First-principles data

[PBEsol ΔSCF on r²SCAN+rVV10 geometries] bare Si(100), with buckled dimers (p(2×2)), surface Si atom (bonded to 3 Si, and to C of the adsorbate; 0.4 Å below the adsorbate-free surface's top heavy atom) beside intact adsorbed CO2, coverage 0.85 per nm²: Si 2p3/2 BE (vs. E_vac of the adsorbate-free surface, one-point calibration to experiment) = 104.44 eV, Si 2p3/2 CLS relative to the substrate component = 0.10 eV
[HSE06 ΔSCF on r²SCAN+rVV10 geometries] hydroxylated α-cristobalite SiO2(101) (single silanols, 4.9 OH/nm²), Si atom (in C3H9NSi; bonded to N and C, and to O of the surface) of the adsorbed product of the step O-SiMe2(NMe2)* + H → O-SiMe(NMe2)* + CH4 (earlier: SiMe2(NMe2)2 binds at O-H and loses NMe2 as HNMe2), coverage = 0.61/nm2 (remark: its lab check passed, but had no case like this; the product may have lower forms): Si 2p3/2 BE (vs. E_vac of the adsorbate-free surface, one-point calibration to experiment) = 107.10 eV, Si 2p3/2 CLS relative to the substrate component = -1.59 eV